First-principles data

When orthorhombic Bi2O8RuTi (space group Amm2, #38) is calculated with r²SCAN (remark: doubtful: the cell and its end members may not have kept one structure), the energy of mixing from RuBiO4 and TiBiO4 in the Cmcm structure is -38.15 meV/atom.